| Formula | Functional | Remark | Nearest-neighbour distance to O at the preferred adsorption site [angstrom] | Adatom z coordinate at its ground-state site, with the clean surface's topmost atom at z = 0 [angstrom] | Bader partial charge at the energetically preferred site [e] | Size of the adatom's Hirshfeld spin moment at its lowest-energy binding site [Bohr magnetons] |
|---|---|---|---|---|---|---|
| a single Co adatom on Ir(111) with a quarter monolayer of O | r2SCAN+rVV10 | the adatom is metastable, as it's lower once it enters or rearranges the surface; functionals disagree on its spin; the added element's arrangement is assumed | 1.72 | 0.62 | 0.78 | 2.05 |
| isolated Ga atom on TiN(111) capped with a complete layer of O on the lattice sites of the next N layer | r2SCAN+rVV10 | an idealized termination | 2.28 | 1.71 | 0.82 | 0.00 |
| one Ge adatom on bare α-quartz SiO₂(0001) with a siloxane-closed (Si–O–Si) termination | r2SCAN+rVV10 | - | 2.44 | 2.40 | 0.02 | 1.79 |